Simulation summary

Compound	Space group	System	Method	Density of states within about 0.4 eV of the Fermi level [states/eV per atom]
LaRh3Ga2	P6/mmm, #191	neutral vacant Ga site, 36-atom cell	BEEF-vdW	0.526